DFT results

Q: What does r2SCAN+rVV10 give for rhombohedral K3Tl4InBr8 (R-3m, rhombohedral)?
A: The E_above_hull is 28 meV/atom, the E_coh per atom is 2.95 eV/atom, the mass per unit volume is 4.93 g cm⁻³ and the SOC-corrected formation energy is -1.240 eV/atom.

Task: estimate the r²SCAN result for rhombohedral LaNi2Al (R-3m, rhombohedral).
Answer: occupation n_3p per Al atom 2.4 and E_F-referenced center of mass of the occupied Al 3p partial DOS -2.80 eV

Q: What does r²SCAN give for V4AuGaN2 (P-6m2)?
A: The occupation n_3d per V atom is 3.7, the E_F-referenced center of mass of the occupied V 3d partial DOS is -2.60 eV, the occupation n_5d per Au atom is 9.6, the E_F-referenced center of mass of the occupied Au 5d partial DOS is -4.90 eV, the occupation n_4s per Ga atom is 1.2 and the E_F-referenced center of mass of the occupied Ga 4s partial DOS is -6.72 eV.

Q: What does r2SCAN+rVV10 give for trigonal CsRbSn2Bi2 (P3m1, trigonal)?
A: The principal component of the electric field gradient at the cesium site is -7.63 ×10²¹ V/m², the EFG asymmetry parameter η at the Cs site is 0.00, the size of the Cs NMR quadrupolar coupling C_Q is 0.633 MHz, the maximum cesium nuclear quadrupole resonance (NQR) frequency is 0.136 MHz, the principal component of the electric field gradient at the rubidium site is -2.26 ×10²¹ V/m² and the EFG asymmetry parameter η at the Rb site is 0.00.

Task: estimate the r²SCAN result for cubic TiFeNiSn (F-43m, cubic).
Answer: Ti 3d partial density of states at the Fermi level per eV per Ti atom 0.79, Fe 3d partial density of states at the Fermi level per eV per Fe atom 0.41, Ni 3d partial density of states at the Fermi level per eV per Ni atom 0.64, Sn 5s partial density of states at the Fermi level per eV per Sn atom 0.013 and Sn 5p partial density of states at the Fermi level per eV per Sn atom 0.19

Task: estimate the r2SCAN+rVV10 result for rhombohedral Nb3WS8 (R3m, rhombohedral).
Answer: mean Bader basin volume V_Bader of Nb 12.4 Å^3, mean Bader basin volume V_Bader of W 13.4 Å^3 and mean Bader basin volume V_Bader of S 22.5 Å^3

Q: What does r²SCAN give for cubic VMnCoRu (F-43m, cubic)?
A: The interband imaginary permittivity ε″ at 0.5 eV is 66, the interband imaginary permittivity ε″ at 0.75 eV is 49, the interband imaginary permittivity ε″ at 1 eV is 44, the interband imaginary permittivity ε″ at 1.25 eV is 34, the interband imaginary permittivity ε″ at 1.5 eV is 38 and the interband imaginary permittivity ε″ at 2 eV is 45.

Q: What does r2SCAN+U give for rhombohedral Mn2Sn(PO4)3 (R-3c, rhombohedral)?
A: The ρλ along the worst axis is 170 ×10⁻¹⁶ Ω m² and the charge-current spin polarization P_j is 100 %.

Task: estimate the r²SCAN result for tetragonal HfMnGe (I4/mmm, tetragonal).
Answer: interband ε_2 averaged over 800–2500 nm 26

Q: What does HSE06 give for triclinic C12H16O5 (P-1, triclinic)?
A: The computed smallest direct gap is 5.29 eV and the computed band-gap energy (incl. SOC) is 5.27 eV.

Q: What does r²SCAN give for TiCoNiIr (Pmmm)?
A: The average volume per atom is 12.6 Å^3/atom.

Q: What does r²SCAN give for trigonal Cs3PuNb2O8 (P-3m1, trigonal)?
A: The magnitude of m_s(Pu) with SOC is 4.24 Bohr magnetons.

Task: estimate the r2SCAN shifted to the HSE06 gap result for rhombohedral Eu6PoO12 (R-3, rhombohedral).
Answer: long-wavelength refractive index 2.20, ε_∞ 4.86, refractive index at 589 nm 2.46, long-wavelength birefringence 0.058, birefringence at a wavelength of 589 nm 0.015 and direct optical absorption onset E_onset at 1 μm⁻¹ 2.39 eV

Task: estimate the r²SCAN result for tetragonal LaAg4Al8 (I4/mmm, tetragonal).
Answer: ρλ along the worst axis 19.0 ×10⁻¹⁶ Ω m²

Q: What does r²SCAN give for lindgrenite (Cu3Mo2O8(OH)2)?
A: The electron mass 19° off the [101] direction is 3.8 m0, the m_e* along [10−1] is 9.1 m0 and the electron effective mass along the b axis is 10 m0.

Q: What does r2SCAN+U give for monoclinic KMnF4·H2O (C2/c, monoclinic)?
A: The stiffness coefficient c44 is 5.5 GPa, the stiffness coefficient c55 is 18.4 GPa, the stiffness coefficient c66 is 15.8 GPa, the stiffness coefficient c15 is 17.1 GPa, the stiffness coefficient c25 is 1.4 GPa and the stiffness coefficient c35 is 9.0 GPa.

Task: estimate the r²SCAN result for Pd3Au2Zn (Cmmm).
Answer: ⟨q_Bader⟩(Pd) -0.08 e, ⟨q_Bader⟩(Au) -0.16 e and ⟨q_Bader⟩(Zn) 0.57 e

Task: estimate the r2SCAN+rVV10 result for orthorhombic Ba4P2O (Cmce, orthorhombic).
Answer: mean Bader basin volume V_Bader of Ba 28.5 Å^3, mean Bader basin volume V_Bader of P 44.9 Å^3 and mean Bader basin volume V_Bader of O 15.7 Å^3

Task: estimate the r2SCAN shifted to the HSE06 gap result for monoclinic YAg2BiSe4 (P2/m, monoclinic).
Answer: long-wavelength refractive index 3.43, ε_∞ 11.8, refractive index at 589 nm 4.49, long-wavelength birefringence 0.197, birefringence at a wavelength of 589 nm 0.509 and direct optical absorption onset E_onset at 1 μm⁻¹ 1.80 eV

Q: What does r²SCAN give for orthorhombic Ca2NiPdZn (Imm2, orthorhombic)?
A: The unscreened free-carrier plasma energy ħω_p is 4.89 eV, the smallest principal Drude plasma energy ħω_p is 4.21 eV, the energy of the lowest plasmon mode is 7.55 eV, the −ε_1/ε_2 at 633 nm is 0.46, the solar-weighted absorptance of an optically thick sample is 39 % and the VLT (10 nm film) is 36 %.

Task: estimate the r2SCAN+U result for trigonal Tl3Zn2VF9 (P-3m1, trigonal).
Answer: mean Bader basin volume V_Bader of Tl 24.2 Å^3, mean Bader basin volume V_Bader of Zn 8.5 Å^3, mean Bader basin volume V_Bader of V 10.1 Å^3 and mean Bader basin volume V_Bader of F 12.6 Å^3

Q: What does r²SCAN give for triclinic In2SiSeS2 (P-1, triclinic)?
A: The non-SOC r2SCAN band gap is 1.45 eV.

Task: estimate the r2SCAN+rVV10 result for rhombohedral CsCmSe2 (R-3m, rhombohedral).
Answer: d_NN(Cm–Se) 2.94 Å and Cs–Se nearest-neighbor distance 3.58 Å

Q: What does r2SCAN+rVV10 give for cubic Ba3GaO (Pm-3m, cubic)?
A: The μ_Ga is 0.32 Bohr magnetons.